First-principles data

At the DFT-PBE level, ZrAu4 [I4/m] shows an incompressibility of 144 GPa. According to r2SCAN+rVV10, BIN [Aem2, orthorhombic] has a magnetization M of 0.00 μB per atom.